Calculated properties

At the r2SCAN+rVV10 level, SiMe3(NHSiMe3) adsorbed on fluorinated monoclinic ZrO2(-111), with 18.0 F per nm² (coverage 0.75 per nm², intact) (remark: the surface is metastable, as it has a lower form; a bond of the surface opens) shows a d_min(N_ads-Zr_surf) of 2.31 angstrom, a largest change in d(Si–N) from the free to the adsorbed molecule of 0.135 angstrom, a largest change in d(Si–C) from the free to the adsorbed molecule of -0.025 angstrom and a largest change in d(N–H) from the free to the adsorbed molecule of 0.017 angstrom.

According to rev-vdW-DF2, N2 adsorbed on Si-terminated ZrSi2(021) (axes c < a < b) has a d_min(N–Zr), adsorbate N to surface Zr of 2.35 angstrom and a N-N bond length of the adsorbed species of 1.11 angstrom.